1. orthorhombic Li2SiS3 in Cmc21, gap: HSE06: the Bethe-Salpeter equation (on r2SCAN's bands) S1 exciton binding energy (BSE) 0.771 eV, ΔEST 207.0 meV